Compound & Symmetry & Method & ε2^inter(0.5 eV) & ε2^inter(0.75 eV) & ε2^inter(1 eV) & ε2^inter(1.25 eV) & ε2^inter(1.5 eV) & ε2^inter(2 eV) \\
\hline
orthorhombic Au3Mg & #63 & DFT (r2SCAN) & 124 & 71 & 54 & 36 & 19 & 7.6 \\